Calculated properties

Calculations on SrCuZnAs$_2$ (F222, #22) (F222-type ordering) with PET-OMAD-S (machine-learned potential) yield an isotropic shear modulus μ (Hill approximation) of 23.34 GPa, a Young's modulus E in the Hill approximation of 62.19 GPa, a maximum zone-centre vibrational frequency of the computational cell of 208.2 cm⁻¹, a ΔE relative to the I$\bar{4}$m2 configuration of 0.159 meV per atom, a Poisson's ratio (Hill) of 0.332 and a longitudinal sound velocity v$_l$ (polycrystalline) of 3.880 km s⁻¹.